DFT results

Q: What does r2SCAN+rVV10 give for the reaction O-H* + SiPh(OMe)3 → O-SiPh(OMe)2* + MeOH (first ligand exchange) on α-cristobalite SiO2(101) with single silanols (one OH per surface Si) at 4.9 per nm² (1.63 nm² cell)?
A: The distance between H and O at the transition state, the shorter of two bonds the reaction forms is 1.22 angstrom, the TS bond distance H-O, longer of the two bonds formed in the reaction is 1.27 angstrom, the transition-state interatomic distance of the Si–O bond made in the reaction is 1.70 angstrom, the TS bond length of the shorter of the two O–H bonds that are cleaved is 1.14 angstrom, the R(O-H) in the transition-state geometry, longer of the two bonds broken is 1.18 angstrom and the d(Si–O) at the TS (bond cleaved) is 1.83 angstrom.

Q: What does r2SCAN+rVV10 give for the reaction CHO2* + H2 → HCOOH + H* at a full inhibitor layer of HCOOH (bound by HCOOH + NH2* → CHO2* + NH3; 4.3 per nm²) on amorphous Si3N4, surface groups: 4.3 NH2/nm² + 4.3 NH/nm² (1.16 nm² cell) (remark: one patch of a glass that a learned potential made; the slab has a lower form)?
A: The d_TS(H–O) of the bond formed in the reaction is 1.26 angstrom, the d_TS(H–Si) of the bond formed in the reaction is 1.71 angstrom, the H-H distance at the transition state, for a bond that the reaction breaks is 0.95 angstrom, the d_TS(O–Si) of the bond cleaved in the reaction is 1.86 angstrom, the lower limit on the imaginary-mode wavenumber at the TS is 824 1/cm and the ΔZPE‡ relative to the separated reactants is 0.13 eV.

Q: What does r2SCAN+rVV10 give for the reaction SiMe3(NMe2) → C5H14NSi* + H* (by C-H scission; SiMe3(NMe2) = (dimethylamino)trimethylsilane) on model ruthenium native oxide, disordered RuO2 on Ru(0001), OH density 3.8 per nm² (1.57 nm² cell) (remark: one patch of a glass that a learned potential made)?
A: The d_TS(H–O) of the bond formed in the reaction is 1.28 angstrom, the d_TS(C–O) of the bond formed in the reaction is 3.04 angstrom, the d_TS(C–H) of the bond cleaved in the reaction is 1.32 angstrom and the lower limit on the imaginary-mode wavenumber at the TS is 1305 1/cm.

Task: estimate the r2SCAN+rVV10 result for the reaction C4H12NOSi* + H2 → C4H13NOSi + H* at a full inhibitor layer of bis(dimethylamino)dimethylsilane (bound by SiMe2(NMe2)2 + H* → SiC4H12N* + C2H7N; 3.1 per nm²) on a-Ta2O5 slab with 4.7 surface OH per nm² (1.27 nm² cell) (remark: an unconfirmed saddle; one patch of a glass that a learned potential made; the slab has a lower form).
Answer: d_TS(H–O) of the bond formed in the reaction 0.98 angstrom, d_TS(H–Ta) of the bond formed in the reaction 2.40 angstrom, H-H distance at the transition state, for a bond that the reaction breaks 1.44 angstrom, shorter of the two scissile oxygen–tantalum bond distances at the transition state 2.33 angstrom, longer of the two scissile O–Ta bond lengths in the TS geometry 3.49 angstrom and lower limit on the imaginary-mode wavenumber at the TS 156 1/cm

Task: estimate the r2SCAN+rVV10 result for the reaction OH* + OctSH → C8H17S* + H2O (OctSH = 1-octanethiol) on a-Al2O3 slab with 7.2 surface OH per nm² (2.22 nm² cell) (remark: one patch of a glass that a learned potential made; the slab has a lower form).
Answer: d_TS(H–O) of the bond formed in the reaction 1.16 angstrom, d_TS(Al–S) of the bond formed in the reaction 2.77 angstrom, d_TS(S–H) of the bond cleaved in the reaction 1.70 angstrom, d_TS(Al–O) of the bond cleaved in the reaction 1.85 angstrom, lower limit on the imaginary-mode wavenumber at the TS 489 1/cm and ΔZPE‡ relative to the separated reactants 0.00 eV

Task: estimate the r2SCAN+rVV10 result for the reaction O-H* + AlMe2(OiPr) → O-AlMe2* + iPrOH (AlMe2(OiPr) = isopropoxodimethylaluminium) on a-HfO2 slab with 6.7 surface OH per nm² (1.19 nm² cell) (remark: one patch of a glass that a learned potential made).
Answer: d_TS(H–O) of the bond formed in the reaction 1.19 angstrom, d_TS(Al–O) of the bond formed in the reaction 1.83 angstrom, d_TS(O–H) of the bond cleaved in the reaction 1.23 angstrom, d_TS(Al–O) of the bond cleaved in the reaction 1.84 angstrom, lower limit on the imaginary-mode wavenumber at the TS 253 1/cm and ΔZPE‡ relative to the separated reactants 0.00 eV

Q: What does r2SCAN+rVV10 give for the reaction C5H7O2* + H2 → Hacac + H* at a full inhibitor layer of acetylacetone (enol) (bound by Hacac + OH* → C5H7O2* + H2O; 2.8 per nm²) on wz-CoO(0001) with 5.7 bridging OH nm⁻², as a model of the native oxide on cobalt (1.40 nm² cell)?
A: The d_TS(H–O) of the bond formed in the reaction is 1.22 angstrom, the d_TS(H–Co) of the bond formed in the reaction is 1.66 angstrom, the H-H distance at the transition state, for a bond that the reaction breaks is 1.00 angstrom, the smallest of the 3 scissile oxygen–cobalt bond distances at the transition state is 2.05 angstrom, the longest oxygen–cobalt distance in the transition state among the 3 such bonds broken in the reaction is 3.53 angstrom and the lower limit on the imaginary-mode wavenumber at the TS is 583 1/cm.

Q: What does r2SCAN+rVV10 give for the reaction C3H9OSi* + H2 → C3H10OSi + H* at a full inhibitor layer of (dimethylamino)trimethylsilane (bound by SiMe3(NMe2) + H* → SiC3H9* + C2H7N; 3.0 per nm²) on hydroxylated monoclinic ZrO2(-111), with 4.5 bridging OH per nm² (1.33 nm² cell)?
A: The d_TS(H–O) of the bond formed in the reaction is 1.20 angstrom, the d_TS(H–Zr) of the bond formed in the reaction is 2.11 angstrom, the H-H distance at the transition state, for a bond that the reaction breaks is 1.03 angstrom, the d_TS(O–Zr) of the bond cleaved in the reaction is 2.47 angstrom, the lower limit on the imaginary-mode wavenumber at the TS is 601 1/cm and the ΔZPE‡ relative to the separated reactants is 0.10 eV.

Task: estimate the r2SCAN+rVV10 result for the reaction O-H* + In(acac)3 → O-In(acac)2* + Hacac (first ligand exchange) on hydroxylated bixbyite In2O3(111) surface with a bridging OH density of 3.4 nm⁻² (1.78 nm² cell) (remark: crowded by its periodic images).
Answer: transition-state interatomic distance of the H–O bond made in the reaction 0.99 angstrom, transition-state interatomic distance of the In–O bond made in the reaction 2.00 angstrom, d(O–H) at the TS (bond cleaved) 2.13 angstrom, TS bond length of the shorter of the two In–O bonds that are cleaved 2.44 angstrom, R(In-O) in the transition-state geometry, longer of the two bonds broken 3.66 angstrom and lower bound on ν‡ (imaginary mode, absolute value) 58 1/cm